Relaxed structures from a DFT study of Mg on Hf's site next to interstitial H in HfZrO4 (Pc)

They can include metastable forms and reference structures, such as a clean host or a free molecule. Learned potentials proposed many of the starting structures, and made any amorphous part.

A periodic cell (HHf23MgO96Zr24, charge +1), relaxed in HSE06:
145
Lattice="-5.2731 -10.1022 5.0861 -5.25 5.0511 -10.1482 5.2808 -5.0511 -10.1641" pbc="T T T"
Zr -0.117 -1.145 -17.792
O -1.398 -4.865 -16.486
O -1.37 0.204 -16.486
O -0.698 -2.181 -15.949
Hf -2.425 -6.266 -15.227
Hf 0.183 -3.873 -15.223
Hf -2.433 -1.191 -15.227
O -3.816 -0.198 -13.96
O -1.19 0.18 -13.968
O -3.896 -5.344 -13.923
O -1.216 -4.89 -13.949
O -1.917 -7.3 -13.459
O -4.557 -2.906 -13.414
O 0.715 -2.876 -13.416
O -1.92 -2.189 -13.416
Zr -2.6 -9.078 -12.758
Zr -0.15 -6.244 -12.691
Zr -2.798 -3.867 -12.693
Zr 2.499 -3.902 -12.705
Zr -0.138 -1.193 -12.687
Zr -2.792 1.178 -12.668
Zr -5.512 -6.077 -12.53
O -4.277 -7.863 -12.259
O 3.822 -4.943 -11.486
O -3.975 -10.314 -11.389
O -1.367 -9.938 -11.4
O 1.207 -5.219 -11.425
O -1.392 -4.828 -11.414
O -4.04 -0.19 -11.412
O -1.396 0.176 -11.425
O -4.02 -5.194 -11.343
O -3.436 -7.831 -11.083
O -0.788 -7.254 -10.893
O 1.999 -2.862 -10.867
O -3.331 -2.841 -10.875
O -5.974 -2.184 -10.856
O -0.678 -2.174 -10.871
O -3.322 2.141 -10.837
O -6 -7.156 -10.687
Hf -5.143 -8.958 -10.151
Hf 0.204 -8.896 -10.158
Hf 2.84 -6.214 -10.151
Hf 0.228 -3.844 -10.159
Hf -2.462 -11.304 -10.133
Hf -2.398 -6.083 -10.111
Hf -5.073 -3.822 -10.07
Hf -2.44 -1.165 -10.145
Hf -5.077 1.175 -10.135
O -3.833 -10.256 -8.884
O -1.202 -9.9 -8.9
O 1.437 -5.233 -8.895
O -1.17 -4.853 -8.896
O 4.073 -4.874 -8.892
O -3.822 -0.176 -8.876
O -6.466 0.189 -8.871
O -1.186 0.188 -8.89
O -3.796 -5.186 -8.841
O -6.455 -4.861 -8.846
O -4.528 -7.901 -8.392
O -1.923 -7.233 -8.401
O 0.786 -2.84 -8.37
O -1.896 -2.183 -8.354
O -1.92 -12.27 -8.298
O 0.714 -7.919 -8.345
O -7.218 -7.214 -8.264
O 3.348 -7.235 -8.334
O -4.535 -2.841 -8.314
O -7.191 -2.18 -8.328
O -4.548 2.206 -8.341
Zr -0.142 -11.248 -7.695
Zr -2.786 -8.907 -7.599
Zr 2.495 -8.908 -7.603
Zr -5.419 -6.234 -7.604
Zr -0.137 -6.239 -7.61
Zr 2.514 -3.888 -7.643
Zr -2.767 -3.834 -7.563
Zr -5.428 -1.163 -7.593
Zr -0.146 -1.178 -7.608
Zr -2.785 1.194 -7.604
Zr -8.086 -3.851 -7.516
O -9.238 -5.354 -6.368
O 1.251 -5.248 -6.352
O -4.038 -10.289 -6.333
O 1.195 -10.305 -6.333
O -1.415 -9.979 -6.331
O -4.032 -5.24 -6.32
O -6.654 -4.851 -6.301
O -1.391 -4.883 -6.344
O -4.048 -0.179 -6.33
O -1.402 0.18 -6.35
O -3.351 -7.911 -5.808
O 1.912 -7.934 -5.776
O -5.985 -7.251 -5.801
O -0.728 -7.276 -5.832
O -3.346 -2.859 -5.785
O 1.932 -2.863 -5.807
O -5.978 -2.196 -5.797
O -0.719 -2.208 -5.825
O -3.344 2.163 -5.761
O -0.629 -12.341 -5.716
O -8.661 -2.85 -5.73
H 0.224 -12.016 -5.396
Mg 0.131 -14.264 -5.209
Hf -5.101 -8.932 -5.089
Hf 0.166 -8.935 -5.076
Hf -7.737 -6.237 -5.087
Hf -2.45 -6.222 -5.07
Hf -5.07 -3.88 -5.071
Hf 0.201 -3.874 -5.078
Hf -2.449 -1.166 -5.073
Hf -2.47 -11.266 -5.033
O -3.831 -10.294 -3.801
O -1.252 -9.876 -3.795
O -3.804 -5.23 -3.793
O -9.093 -5.145 -3.799
O -6.402 -4.937 -3.808
O -1.181 -4.88 -3.816
O -3.85 -0.199 -3.806
O -1.212 0.186 -3.83
O -4.564 -7.937 -3.285
O -1.929 -7.223 -3.267
O 0.712 -2.87 -3.286
O -1.928 -2.194 -3.295
O -1.77 -12.3 -3.223
O -7.204 -7.211 -3.219
O -4.576 -2.881 -3.248
Zr -2.818 -8.888 -2.535
Zr -5.378 -6.276 -2.498
Zr -0.157 -6.232 -2.532
Zr -2.778 -3.859 -2.528
Zr -0.157 -1.179 -2.53
O -4.046 -10.279 -1.254
O -1.418 -4.876 -1.261
O -1.427 -9.879 -1.23
O -4.044 -5.221 -1.243
O -3.379 -7.877 -0.755
O -5.993 -7.243 -0.69
O -3.379 -2.831 -0.726
O -0.724 -2.215 -0.723
Hf -5.089 -8.93 0.016
Hf -2.457 -6.228 0.017
Hf -2.498 -11.283 0.077
O -3.861 -10.236 1.282
O -3.848 -5.216 1.276
O -4.572 -7.894 1.805

A periodic cell (HHf23MgO96Zr24, net moment 1 μB), relaxed in HSE06:
145
Lattice="-5.2731 -10.1022 5.0861 -5.25 5.0511 -10.1482 5.2808 -5.0511 -10.1641" pbc="T T T"
Zr -0.121 -1.136 -17.8
O -1.396 -4.869 -16.489
O -1.366 0.204 -16.494
O -0.698 -2.187 -15.956
Hf -2.418 -6.261 -15.222
Hf 0.19 -3.867 -15.227
Hf -2.419 -1.176 -15.229
O -1.201 -4.873 -13.953
O -3.81 -0.19 -13.959
O -1.176 0.189 -13.978
O -3.869 -5.314 -13.937
O -1.923 -7.263 -13.431
O -4.552 -2.895 -13.414
O 0.72 -2.867 -13.422
O -1.917 -2.181 -13.417
Zr -2.706 -9.002 -12.701
O -4.558 -8.01 -12.72
Zr -0.148 -6.238 -12.69
Zr -2.787 -3.869 -12.69
Zr 2.498 -3.894 -12.702
Zr -0.137 -1.176 -12.698
Zr -2.78 1.186 -12.674
Zr -5.47 -6.145 -12.569
O 3.824 -4.938 -11.487
O -3.986 -10.343 -11.384
O -1.382 -9.924 -11.403
O -4.026 -5.205 -11.367
O 1.209 -5.212 -11.426
O -1.406 -4.849 -11.414
O -4.035 -0.187 -11.412
O -1.396 0.18 -11.425
O -3.325 -7.899 -10.892
O -0.725 -7.233 -10.877
O 1.99 -2.859 -10.867
O -3.334 -2.846 -10.877
O -5.972 -2.188 -10.859
O -0.686 -2.181 -10.878
O -3.317 2.151 -10.836
O -5.98 -7.161 -10.716
Hf -5.084 -8.92 -10.184
Hf 0.203 -8.9 -10.163
Hf 2.838 -6.208 -10.156
Hf 0.206 -3.857 -10.155
Hf -2.456 -11.292 -10.137
Hf -2.426 -6.162 -10.13
Hf -5.077 -3.846 -10.095
Hf -2.439 -1.17 -10.15
Hf -5.07 1.181 -10.134
O -3.821 -10.262 -8.876
O -1.193 -9.901 -8.898
O -3.807 -5.206 -8.858
O 1.433 -5.235 -8.897
O -6.458 -4.858 -8.852
O -1.177 -4.862 -8.891
O 4.056 -4.873 -8.902
O -3.82 -0.182 -8.877
O -6.459 0.184 -8.874
O -1.187 0.182 -8.891
O -1.92 -7.227 -8.358
O 0.752 -2.854 -8.364
O -1.906 -2.185 -8.352
O -1.912 -12.268 -8.293
O -4.547 -7.915 -8.349
O 0.715 -7.922 -8.342
O -7.217 -7.207 -8.276
O 3.349 -7.236 -8.343
O -4.541 -2.855 -8.324
O -7.19 -2.177 -8.322
O -4.552 2.193 -8.331
Zr -0.139 -11.245 -7.69
Zr -2.788 -8.907 -7.598
Zr 2.497 -8.903 -7.602
Zr -5.421 -6.233 -7.603
Zr -0.138 -6.233 -7.614
Zr -2.77 -3.853 -7.583
Zr 2.516 -3.882 -7.646
Zr -5.422 -1.172 -7.596
Zr -0.148 -1.183 -7.609
Zr -2.786 1.192 -7.605
Zr -8.087 -3.851 -7.522
O -9.239 -5.337 -6.365
O -4.046 -10.283 -6.327
O 1.196 -10.302 -6.334
O -1.415 -9.973 -6.334
O -4.029 -5.242 -6.325
O 1.251 -5.241 -6.35
O -1.391 -4.876 -6.341
O -6.652 -4.846 -6.305
O -4.047 -0.182 -6.331
O -1.403 0.179 -6.35
O -3.343 -7.914 -5.79
O 1.918 -7.926 -5.781
O -0.72 -7.264 -5.816
O -5.98 -7.239 -5.791
O -3.344 -2.862 -5.791
O 1.935 -2.86 -5.8
O -5.97 -2.193 -5.786
O -0.714 -2.202 -5.817
O -3.331 2.161 -5.759
O -0.627 -12.335 -5.697
O -8.649 -2.845 -5.734
H 0.223 -12 -5.38
Mg 0.15 -14.245 -5.167
Hf -5.099 -8.919 -5.076
Hf 0.172 -8.928 -5.072
Hf -7.737 -6.217 -5.073
Hf -2.445 -6.222 -5.069
Hf -5.076 -3.884 -5.063
Hf 0.204 -3.871 -5.076
Hf -2.449 -1.172 -5.074
Hf -2.482 -11.262 -5.032
O -3.835 -10.281 -3.8
O -1.229 -9.893 -3.8
O -9.094 -5.194 -3.79
O -3.812 -5.228 -3.797
O -6.435 -4.903 -3.797
O -1.181 -4.879 -3.814
O -3.843 -0.194 -3.805
O -1.207 0.188 -3.831
O -4.563 -7.925 -3.268
O -1.925 -7.224 -3.264
O 0.709 -2.87 -3.277
O -1.926 -2.193 -3.292
O -1.876 -12.262 -3.222
O -7.196 -7.224 -3.229
O -4.57 -2.877 -3.249
Zr -2.804 -8.896 -2.528
Zr -5.406 -6.249 -2.51
Zr -0.152 -6.231 -2.531
Zr -2.778 -3.858 -2.527
Zr -0.152 -1.17 -2.527
O -4.049 -10.279 -1.257
O -1.414 -4.875 -1.261
O -1.426 -9.895 -1.238
O -4.045 -5.225 -1.248
O -3.364 -7.89 -0.738
O -5.988 -7.235 -0.692
O -3.36 -2.843 -0.725
O -0.717 -2.208 -0.72
Hf -5.09 -8.926 0.011
Hf -2.453 -6.228 0.016
Hf -2.486 -11.273 0.057
O -3.857 -10.239 1.275
O -3.842 -5.218 1.276
O -4.572 -7.894 1.807

A periodic cell (HHf23MgO96Zr24, charge +1), relaxed in HSE06:
145
Lattice="-5.2731 -10.1022 5.0861 -5.25 5.0511 -10.1482 5.2808 -5.0511 -10.1641" pbc="T T T"
Zr -0.163 -1.251 -17.728
O -1.297 -4.802 -16.578
O -1.414 0.175 -16.477
O -0.691 -2.178 -15.915
Mg -2.475 -5.798 -15.301
Hf 0.186 -3.901 -15.234
Hf -2.448 -1.181 -15.208
O -1.172 -4.864 -13.954
O -3.825 -0.159 -13.96
O -3.816 -5.253 -13.913
O -1.191 0.181 -13.948
O -4.492 -7.931 -13.451
O -4.54 -2.857 -13.432
O 0.733 -2.865 -13.415
O -1.919 -2.167 -13.402
H -2.759 -6.604 -13.286
O -1.989 -7.19 -13.2
Zr -5.411 -6.223 -12.687
Zr -0.12 -6.188 -12.67
Zr -2.774 -3.86 -12.685
Zr 2.488 -3.859 -12.684
Zr -0.142 -1.188 -12.686
Zr -2.779 1.189 -12.693
Zr -2.832 -9.041 -12.629
O -4.05 -10.303 -11.398
O -1.417 -9.953 -11.39
O -4.036 -5.243 -11.394
O 1.22 -5.22 -11.407
O -1.406 -4.863 -11.406
O 3.827 -4.879 -11.386
O -4.035 -0.155 -11.416
O -1.414 0.197 -11.402
O -3.356 -7.937 -10.852
O -5.986 -7.261 -10.887
O 1.953 -2.86 -10.872
O -3.344 -2.85 -10.878
O -5.97 -2.186 -10.924
O -0.704 -2.184 -10.867
O -3.383 2.277 -10.928
O -0.687 -7.227 -10.834
Hf -5.068 -3.853 -10.15
Hf -5.08 1.2 -10.17
Hf -2.445 -11.31 -10.108
Hf -5.096 -8.93 -10.128
Hf 0.177 -8.922 -10.145
Hf 2.777 -6.251 -10.142
Hf -2.445 -6.243 -10.143
Hf 0.176 -3.865 -10.136
Hf -2.442 -1.177 -10.149
O -3.822 -10.295 -8.873
O -1.188 -9.923 -8.875
O -3.828 -5.227 -8.873
O 1.425 -5.225 -8.881
O -6.447 -4.875 -8.887
O -1.203 -4.866 -8.882
O -3.833 -0.17 -8.894
O -6.465 0.191 -8.947
O -1.194 0.176 -8.869
O 4.023 -4.907 -8.849
O -7.114 -2.182 -8.462
O 0.717 -7.908 -8.367
O -7.176 -7.238 -8.353
O -4.547 -2.851 -8.354
O -1.887 -12.299 -8.331
O -4.56 -7.945 -8.328
O -1.936 -7.234 -8.331
O 3.334 -7.245 -8.347
O 0.71 -2.861 -8.342
O -1.928 -2.179 -8.343
O -4.564 2.148 -8.33
Zr -7.931 -3.862 -7.683
Zr -5.427 -1.11 -7.687
Zr -0.113 -11.271 -7.613
Zr -2.78 -8.934 -7.597
Zr 2.476 -8.935 -7.616
Zr -5.404 -6.263 -7.604
Zr -0.164 -6.238 -7.618
Zr -2.801 -3.86 -7.61
Zr 2.453 -3.872 -7.588
Zr -0.161 -1.184 -7.597
Zr -2.78 1.174 -7.59
O 1.189 -10.216 -6.381
O -4.048 -10.296 -6.325
O -1.423 -9.956 -6.33
O -4.028 -5.265 -6.331
O 1.201 -5.237 -6.334
O -9.288 -4.967 -6.286
O -6.648 -4.929 -6.346
O -1.428 -4.867 -6.338
O -4.041 -0.232 -6.329
O -1.412 0.181 -6.311
O -7.671 -2.582 -5.889
O -6.226 -2.364 -5.895
O -0.577 -12.313 -5.788
O -3.355 -7.927 -5.79
O 1.934 -7.919 -5.787
O -5.988 -7.256 -5.772
O -0.724 -7.261 -5.812
O -3.471 -2.835 -5.786
O 1.887 -2.85 -5.81
O -0.77 -2.218 -5.813
O -3.35 2.179 -5.797
Hf -2.446 -11.281 -5.06
Hf -5.088 -8.939 -5.063
Hf 0.18 -8.93 -5.069
Hf -7.719 -6.219 -5.057
Hf -2.446 -6.249 -5.082
Hf 0.157 -3.877 -5.07
Hf -2.459 -1.184 -5.061
Hf 0.032 -14.039 -4.959
Hf -5.074 -3.975 -5.047
O -3.818 -10.295 -3.797
O -1.201 -9.93 -3.803
O -9.16 -5.29 -3.781
O -3.863 -5.243 -3.813
O -6.516 -4.856 -3.774
O -1.221 -4.874 -3.822
O -3.823 -0.173 -3.796
O -1.177 0.175 -3.776
O -1.887 -12.332 -3.299
O -4.573 -7.934 -3.251
O -7.211 -7.234 -3.257
O -1.936 -7.233 -3.275
O -4.631 -2.856 -3.287
O 0.685 -2.848 -3.272
O -1.93 -2.17 -3.248
Zr -2.791 -8.916 -2.525
Zr -5.434 -6.267 -2.5
Zr -0.157 -6.228 -2.548
Zr -2.81 -3.857 -2.545
Zr -0.136 -1.157 -2.497
O -1.419 -9.931 -1.265
O -4.062 -5.226 -1.276
O -1.419 -4.838 -1.297
O -4.06 -10.288 -1.238
O -3.359 -7.913 -0.726
O -5.982 -7.261 -0.697
O -3.359 -2.86 -0.746
O -0.711 -2.143 -0.695
Hf -2.461 -11.293 -0.001
Hf -5.075 -8.931 0.044
Hf -2.459 -6.214 -0.044
O -3.829 -5.233 1.25
O -3.82 -10.299 1.295
O -4.482 -7.905 1.853

A periodic cell (HHf23MgO96Zr24, charge -1), relaxed in HSE06:
145
Lattice="-5.2731 -10.1022 5.0861 -5.25 5.0511 -10.1482 5.2808 -5.0511 -10.1641" pbc="T T T"
Zr -0.158 -1.2 -17.766
O -1.334 -4.807 -16.53
O -1.393 0.189 -16.486
O -0.689 -2.172 -15.935
Mg -2.428 -6.204 -15.395
Hf 0.163 -3.905 -15.237
Hf -2.429 -1.175 -15.218
O -3.814 -0.174 -13.957
O -1.179 0.184 -13.952
O -3.797 -5.291 -13.943
O -1.151 -4.857 -13.922
O -4.538 -7.947 -13.374
O -4.532 -2.88 -13.423
O 0.728 -2.86 -13.419
O -1.913 -2.174 -13.416
O -2 -7.184 -13.288
H -2.758 -6.568 -13.301
Zr -5.411 -6.222 -12.691
Zr -0.107 -6.176 -12.679
Zr -2.761 -3.891 -12.72
Zr 2.498 -3.854 -12.688
Zr -0.141 -1.193 -12.686
Zr -2.774 1.183 -12.68
Zr -2.818 -9.029 -12.643
O -4.038 -10.295 -11.405
O -1.408 -9.939 -11.397
O -4.02 -5.251 -11.405
O 1.236 -5.215 -11.411
O -1.4 -4.866 -11.398
O 3.866 -4.865 -11.421
O -4.043 -0.187 -11.412
O -1.412 0.18 -11.407
O -5.971 -7.24 -10.862
O -0.692 -7.231 -10.857
O -3.331 -2.862 -10.884
O 1.921 -2.851 -10.879
O -5.97 -2.199 -10.894
O -0.702 -2.186 -10.867
O -3.342 2.185 -10.873
O -3.333 -7.932 -10.846
Hf -2.441 -11.306 -10.124
Hf -5.082 -8.913 -10.132
Hf 0.195 -8.911 -10.14
Hf -2.432 -6.239 -10.138
Hf 2.833 -6.222 -10.146
Hf -5.06 -3.872 -10.144
Hf 0.186 -3.865 -10.136
Hf -2.452 -1.185 -10.144
Hf -5.08 1.168 -10.141
O -3.817 -10.28 -8.877
O -1.177 -9.922 -8.875
O -3.804 -5.231 -8.876
O 1.451 -5.218 -8.886
O -6.424 -4.887 -8.883
O -1.179 -4.876 -8.873
O 4.072 -4.87 -8.885
O -3.811 -0.168 -8.882
O -6.455 0.167 -8.905
O -1.184 0.181 -8.88
O 0.722 -7.904 -8.363
O -4.532 -2.862 -8.358
O -7.182 -2.186 -8.38
O -1.919 -12.282 -8.34
O -4.559 -7.921 -8.332
O -7.189 -7.236 -8.328
O -1.92 -7.234 -8.331
O 3.345 -7.234 -8.349
O 0.718 -2.861 -8.342
O -1.91 -2.181 -8.341
O -4.558 2.173 -8.335
Zr -0.127 -11.269 -7.594
Zr -2.781 -8.919 -7.601
Zr 2.5 -8.945 -7.592
Zr -5.413 -6.227 -7.601
Zr -0.139 -6.243 -7.601
Zr -2.781 -3.864 -7.602
Zr 2.493 -3.862 -7.609
Zr -5.437 -1.188 -7.576
Zr -0.145 -1.175 -7.606
Zr -2.784 1.184 -7.6
Zr -8.059 -3.809 -7.537
O 1.177 -10.208 -6.396
O -4.052 -10.28 -6.328
O -1.434 -9.922 -6.331
O -9.314 -5.257 -6.307
O -4.048 -5.224 -6.336
O 1.225 -5.223 -6.339
O -6.681 -4.894 -6.328
O -1.408 -4.87 -6.333
O -4.016 -0.199 -6.326
O -1.397 0.185 -6.336
O -5.989 -2.232 -5.865
O -0.731 -12.285 -5.793
O -3.356 -7.902 -5.795
O 1.923 -7.888 -5.798
O -0.715 -7.254 -5.798
O -5.987 -7.249 -5.785
O -8.659 -2.861 -5.826
O -3.337 -2.864 -5.783
O 1.922 -2.85 -5.794
O -0.713 -2.19 -5.8
O -3.351 2.187 -5.795
Hf 0.214 -13.941 -5.072
Hf -2.457 -11.274 -5.069
Hf -5.09 -8.924 -5.064
Hf 0.202 -8.941 -5.074
Hf -7.725 -6.236 -5.07
Hf -2.454 -6.222 -5.071
Hf 0.184 -3.869 -5.072
Hf -5.113 -3.843 -5.088
Hf -2.447 -1.171 -5.073
O -3.83 -10.274 -3.796
O -1.199 -9.915 -3.81
O -9.117 -5.266 -3.786
O -3.84 -5.222 -3.803
O -1.197 -4.873 -3.814
O -6.497 -4.835 -3.786
O -3.815 -0.169 -3.797
O -1.189 0.177 -3.807
O -1.925 -12.278 -3.265
O -4.564 -7.913 -3.265
O -7.196 -7.222 -3.254
O -1.93 -7.229 -3.272
O 0.699 -2.866 -3.267
O -4.625 -2.847 -3.272
O -1.942 -2.179 -3.263
Zr -2.786 -8.912 -2.528
Zr -5.423 -6.23 -2.526
Zr -0.154 -6.243 -2.541
Zr -2.806 -3.86 -2.535
Zr -0.153 -1.177 -2.524
O -1.41 -9.917 -1.264
O -4.061 -5.219 -1.263
O -1.425 -4.866 -1.281
O -4.04 -10.285 -1.247
O -3.359 -7.9 -0.74
O -5.988 -7.251 -0.72
O -3.356 -2.843 -0.738
O -0.724 -2.196 -0.716
Hf -2.452 -11.264 0.026
Hf -5.079 -8.924 0.019
Hf -2.455 -6.223 -0.006
O -3.826 -10.262 1.293
O -3.822 -5.224 1.256
O -4.576 -7.9 1.793

A periodic cell (HHf23MgO96Zr24, net moment 1 μB), relaxed in HSE06:
145
Lattice="-5.2731 -10.1022 5.0861 -5.25 5.0511 -10.1482 5.2808 -5.0511 -10.1641" pbc="T T T"
Zr -0.153 -1.216 -17.753
O -1.325 -4.769 -16.551
O -1.403 0.181 -16.484
O -0.684 -2.164 -15.925
Mg -2.467 -5.962 -15.326
Hf 0.176 -3.893 -15.244
Hf -2.442 -1.184 -15.216
O -3.841 -5.23 -13.978
O -1.184 -4.913 -13.973
O -3.822 -0.173 -13.962
O -1.199 0.169 -13.94
O -4.499 -7.942 -13.38
O -4.538 -2.86 -13.432
O 0.717 -2.883 -13.406
O -1.912 -2.201 -13.42
O -1.926 -7.145 -12.744
Zr -5.379 -6.214 -12.724
Zr -0.077 -6.152 -12.714
Zr -2.765 -3.917 -12.727
Zr 2.504 -3.859 -12.687
Zr -0.144 -1.198 -12.678
Zr -2.781 1.186 -12.685
Zr -2.841 -9.005 -12.583
O -4.04 -10.302 -11.397
O -1.391 -9.95 -11.389
O -4.01 -5.252 -11.42
O 1.247 -5.23 -11.41
O 3.858 -4.873 -11.404
O -1.355 -4.811 -11.404
O -4.038 -0.181 -11.414
O -1.413 0.198 -11.403
O -0.699 -7.255 -10.914
O -5.959 -7.245 -10.874
O -3.335 -2.867 -10.879
O 1.941 -2.855 -10.883
O -5.968 -2.197 -10.892
O -3.359 2.216 -10.886
O -0.691 -2.161 -10.849
O -3.353 -7.988 -10.728
Hf 0.21 -8.988 -10.15
Hf -2.454 -6.229 -10.197
Hf -5.055 -3.866 -10.155
Hf -2.444 -11.31 -10.12
Hf -5.108 -8.928 -10.108
Hf 2.813 -6.243 -10.148
Hf 0.186 -3.86 -10.146
Hf -2.452 -1.182 -10.147
Hf -5.082 1.159 -10.14
O -3.828 -10.299 -8.868
O -1.184 -9.931 -8.879
O -3.825 -5.247 -8.903
O 1.447 -5.22 -8.891
O -6.461 -4.871 -8.893
O -1.19 -4.889 -8.897
O 4.07 -4.876 -8.879
O -3.819 -0.175 -8.882
O -6.46 0.147 -8.904
O -1.192 0.188 -8.877
O 0.713 -7.904 -8.408
O -1.928 -7.234 -8.366
O 3.344 -7.235 -8.351
O -7.188 -2.197 -8.353
O -1.911 -12.292 -8.341
O -4.594 -7.945 -8.283
O -7.192 -7.23 -8.344
O -4.557 -2.877 -8.34
O 0.719 -2.862 -8.342
O -1.918 -2.185 -8.345
O -4.56 2.165 -8.333
Zr -8.037 -3.903 -7.692
Zr -0.134 -11.273 -7.604
Zr -2.788 -8.913 -7.613
Zr 2.489 -8.938 -7.616
Zr -5.418 -6.237 -7.597
Zr -0.155 -6.247 -7.616
Zr -2.784 -3.876 -7.625
Zr 2.481 -3.867 -7.609
Zr -0.149 -1.179 -7.616
Zr -2.787 1.176 -7.607
Zr -5.452 -1.198 -7.546
O 1.184 -10.211 -6.412
O -4.051 -10.282 -6.328
O -1.432 -9.94 -6.345
O -9.314 -5.173 -6.328
O -4.046 -5.228 -6.349
O 1.213 -5.23 -6.345
O -6.706 -4.851 -6.337
O -1.415 -4.867 -6.347
O -4.016 -0.202 -6.329
O -1.396 0.19 -6.332
O -0.657 -12.297 -5.787
O -3.357 -7.907 -5.794
O 1.916 -7.892 -5.821
O -0.731 -7.252 -5.819
O -5.988 -7.218 -5.77
O -3.334 -2.858 -5.804
O 1.919 -2.861 -5.806
O -6.013 -2.204 -5.759
O -0.709 -2.188 -5.803
O -3.351 2.186 -5.799
O -8.529 -2.815 -5.692
H -7.683 -3.159 -5.375
Hf -2.454 -11.272 -5.07
Hf -5.091 -8.925 -5.071
Hf 0.189 -8.935 -5.082
Hf -7.732 -6.225 -5.063
Hf -2.456 -6.227 -5.08
Hf 0.174 -3.876 -5.082
Hf -5.067 -3.838 -5.079
Hf -2.438 -1.176 -5.076
Hf 0.145 -13.996 -5.032
O -3.83 -10.277 -3.809
O -1.213 -9.912 -3.821
O -9.132 -5.263 -3.791
O -3.852 -5.226 -3.813
O -1.207 -4.871 -3.822
O -6.521 -4.785 -3.792
O -3.805 -0.156 -3.813
O -1.18 0.174 -3.797
O -1.899 -12.294 -3.28
O -4.568 -7.917 -3.254
O -7.204 -7.208 -3.256
O -1.936 -7.223 -3.269
O 0.694 -2.871 -3.27
O -4.57 -2.838 -3.286
O -1.93 -2.177 -3.26
Zr -2.785 -8.916 -2.532
Zr -5.438 -6.229 -2.546
Zr -0.152 -6.237 -2.548
Zr -2.798 -3.866 -2.544
Zr -0.156 -1.192 -2.518
O -4.039 -10.288 -1.267
O -1.391 -9.923 -1.281
O -4.041 -5.254 -1.277
O -1.417 -4.861 -1.278
O -3.343 -7.933 -0.699
O -5.978 -7.251 -0.714
O -3.371 -2.862 -0.738
O -0.725 -2.192 -0.711
Hf -2.439 -11.292 -0.022
Hf -5.091 -8.932 0.006
Hf -2.439 -6.236 -0.013
O -3.837 -5.243 1.24
O -3.834 -10.304 1.253
O -4.554 -7.934 1.847
